Simulation summary

SnTi5N6 (C2/m, no. 12) / DFT-PBE / calculated VBM–CBM gap 0.0 eV
GeBi3SbS7 (P3m1) / HSE03 / calculated VBM–CBM gap 0.9 eV
LuYSi2O7 (C2, no. 5), ε_biax = -1.6% in the (001) plane / DFT-PBE / calculated VBM–CBM gap 4.9 eV
hcp Ag (P63/mmc) / optB86b-vdW / calculated VBM–CBM gap 0.0 eV; vs experiment: Ag (phase not stated): band gap = 0 eV (a metal, no gap)
Ni3PtGe4 (Cmmm, no. 65), external pressure of 4 GPa / DFT-PBEsol / calculated VBM–CBM gap 0.0 eV
CsPbI2Br (Pmmm), started as Pmmm / DFT-r2SCAN / calculated VBM–CBM gap 2.4 eV
calcite-type GaBO3 (R-3c) / HSE06@PBE / calculated VBM–CBM gap 6.0 eV
Ti2W2Si3Ge (Pmm2, no. 25), ε_biax = +1% in the (010) plane / SCAN / calculated VBM–CBM gap 0.0 eV
WSO6, sheet / HSEsol / calculated VBM–CBM gap 0.0 eV
AsNbS4 (Cm, no. 8) / DFT-PBEsol / calculated VBM–CBM gap 0.0 eV
NbTa2Ge6 (C222, no. 21) / DFT-PBEsol / calculated VBM–CBM gap 0.0 eV
spinel germanium(IV) nitride / PBE+D3 / calculated VBM–CBM gap 1.7 eV